compound & symmetry & case & method & result \\
\hline
GaHf$_{4}$N$_{2}$ & P2$_{1}$/m & - & HSE06 & density of states N(E) averaged over approximately E$_{F}$ ± 0.4 eV 0.280 states/eV per atom \\
W$_{2}$NbS$_{3}$Te$_{3}$ & Cm & - & vdW-DF3-opt2 & density of states N(E) averaged over approximately E$_{F}$ ± 0.4 eV 0.362 states/eV per atom \\
Ta & Im-3m & - & MN12-L & density of states N(E) averaged over approximately E$_{F}$ ± 0.4 eV 1.263 states/eV per atom \\
RhNb$_{4}$Ti$_{4}$ & I4/mmm & neutral vacant Ti site, simulation box of 27 atoms & HSE12s & density of states N(E) averaged over approximately E$_{F}$ ± 0.4 eV 1.029 states/eV per atom \\
W$_{4}$TaS$_{9}$Te & R3m & neutral vacant W site (site 2 of 4), simulation box of 45 atoms & rev-vdW-DF2 & density of states N(E) averaged over approximately E$_{F}$ ± 0.4 eV 0.231 states/eV per atom \\
In4AlN2As3 & Cm & Si substituting for In (next to 4 As), 1 in 12 & PBEsol & density of states N(E) averaged over approximately E$_{F}$ ± 0.4 eV 0.131 states/eV per atom \\
Pd4AuAl & C2/m & neutral Au vacancy, 36-atom cell & r2SCAN+SOC & density of states N(E) averaged over approximately E$_{F}$ ± 0.4 eV 0.544 states/eV per atom \\
Ir & C2/m & - & r2SCAN+SOC & density of states N(E) averaged over approximately E$_{F}$ ± 0.4 eV 1.022 states/eV per atom \\
In$_{2}$RhY$_{6}$ & P$\bar{6}$2m & neutral vacant Y site (14-fold site), simulation box of 27 atoms & PBEsol & density of states N(E) averaged over approximately E$_{F}$ ± 0.4 eV 1.177 states/eV per atom \\
ZnCo$_{2}$ScGe$_{2}$ & P$\bar{3}$m1 & Zn-site Cd, 1 of 6 replaced & r2SCAN & density of states N(E) averaged over approximately E$_{F}$ ± 0.4 eV 0.637 states/eV per atom \\
AuHf$_{4}$SiC$_{2}$ & Amm2 & - & LDA (VWN) & density of states N(E) averaged over approximately E$_{F}$ ± 0.4 eV 0.460 states/eV per atom \\
CoPt3 & Pm-3m & Ni substituting for Co, 1 in 8 & PBEsol & density of states N(E) averaged over approximately E$_{F}$ ± 0.4 eV 1.321 states/eV per atom; spin polarisation in the vicinity of the Fermi level -38.60 %; largest local spin magnetic moment μ$_{spin}$ 1.940 Bohr magnetons \\